{"formula": "monoclinic C2H4N2Se2", "sg": "P21/c, monoclinic", "xc": "HSE06+D3", "effective mass of electrons [m_0]": 1.06}
{"formula": "tetragonal Cu2KRbC4", "sg": "P-4m2, tetragonal", "case": "pressurized to 2 GPa", "xc": "MGGAC", "effective mass of electrons [m_0]": 0.38}